Simulation summary

Within MACE-MPA-0 (machine-learned potential), Mg2Zr2Ga (space group I4/mmm) is found to have a formation energy of -0.23 eV/atom.

CdPdNiIn (space group F-43m) (in the unit cell of MgPdNiIn) was studied in LAK, where its near-Fermi-level density of states (DOS, window half-width ≈ 0.2 eV) equals 0.454 states/eV per atom, its mean carrier speed at the Fermi energy equals 8.024 10⁵ m/s and its maximum spin magnetic moment on a single atom equals 0.000 μ_B.

magnesium orthogermanate (space group Fd-3m) (ε_[001] = +1.5%, uniaxial) was studied in HSE06, where its theoretical direct band gap equals 5.196 eV, its strain energy equals 1.552 meV atom⁻¹ and its uniaxial stress (tension positive) equals 3.305 GPa. In experiments on Mg2GeO4 (spinel, Fd-3m), the optical gap is 5.1 eV (film, spectroscopic ellipsometry).

Within r2SCAN+rVV10, Ge2In2STe4 (space group P-3m1) is found to have a near-Fermi-level density of states (DOS, window half-width ≈ 0.2 eV) of 0.123 states/eV per atom.

Within PBEsol, AuP2 (space group P21/c) is found to have a θD from the mean sound velocity of 271.2 K.

Hg4ZnS4Te (space group Imm2) was studied in HSE06, where its theoretical bandgap equals 0.19 eV.

LaScAg2F8 (space group I4/mmm) was studied in BLYP, where its formation energy equals -3.34 eV/atom.

Pb7Sn3 (space group C2/m) (on the lattice of In7Sn3) was studied in r2SCAN, where its theoretical bandgap equals 0.00 eV.

Within HISS, Ag4OBrI (space group I4mm) is found to have a theoretical bandgap of 1.58 eV.

Within PBEsol, NaClF2 (space group C2/m) is found to have a lowest Γ-point phonon frequency excluding acoustic modes (imaginary reported as negative) of 135.2 cm^-1, an average high-frequency dielectric constant of 2.316 and a zero-frequency electronic refractive index (directional average) of 1.522.

Within HISS, MgCdZn2Se4 (space group P-42m) is found to have a theoretical direct band gap of 2.777 eV.

Cu2InAlSeS3 (space group P1) was studied in LDA, where its average volume per atom equals 19.7 Å3/atom.

Within r2SCAN, Ti2CuAl3 (space group P3m1) is found to have a lowest Γ-point phonon frequency excluding acoustic modes (imaginary reported as negative) of 71.22 cm^-1.

Within HSE06, YScN2 (space group Pmmn) (+1.5% (001) biaxial strain, out-of-plane dimension fixed) is found to have a theoretical bandgap of 0.97 eV.

Ba2CdSe2F2 (space group P-4m2) was studied in PET-MAD-S 1.6 (machine-learned potential), where its lowest Γ-point phonon frequency excluding acoustic modes (imaginary reported as negative) equals 61.04 cm^-1.

Within MACE-MPA-0 (machine-learned potential), Li5Ga4 (space group P-3m1) is found to have a formation energy of -0.33 eV/atom.